Computed values

splitting of the Si–Si linkage of SiH₃-SiH₃ (a cluster representing silicon) by HF dissolved in water, microsolvated by 3 extra waters, 1 mol/L etchant, associative route by ωB97M-V/C-PCM//B3LYP-D4 (remark: this method missed its lab check; the change with temperature is unreliable) => log10(k_Eyring/s⁻¹) per bond at 80 °C with 1 mol/L etchant -6.1